When a zinc vacancy neighboring lithium on the zinc site (V_Zn–Li_Zn) in wurtzite ZnO (charge -2, spin 1/2, about C1 symmetry, nucleus: Zn with 4 O at 1.93 to 1.99 Å, 3.48 Å from the atom with the most spin) is calculated with r2SCAN on HSE06 geometries (remark: the isotropic part lacks core polarization), the isotropic part of the zinc-67 hyperfine coupling is -2.58 MHz and the axial component (A∥ − A_iso)/2 of the ⁶⁷Zn hyperfine tensor is 0.11 MHz.
We ran r2SCAN on HSE06 geometries on a nitrogen interstitial (N_i) in InGaZnO4 (space group P2/m) (Ga and Zn ordered in rows, charge +2, spin 1/2, about Cs symmetry, nucleus: Zn with 3 O at 1.94 to 1.96 Å, 2.99 Å from the atom with the most spin, mean of 2 alike) (remark: the isotropic part lacks core polarization) and found that its isotropic part of the zinc-67 hyperfine coupling is 7.41 MHz and its axial component (A∥ − A_iso)/2 of the ⁶⁷Zn hyperfine tensor is 0.57 MHz.
When a copper interstitial neighboring a substitutional zinc dopant (Cu_i–Zn_Si) in Si-I (charge 0, spin 1/2, about Cs symmetry, nucleus: Zn with 4 Si at 2.27 to 2.55 Å and 1 Cu at 2.32 Å, part of the defect, 2.55 Å from the atom with the most spin) is calculated with PBEsol on HSE06 geometries (remark: the isotropic part lacks core polarization), the isotropic part of the zinc-67 hyperfine coupling is -0.45 MHz and the axial component (A∥ − A_iso)/2 of the ⁶⁷Zn hyperfine tensor is 5.03 MHz.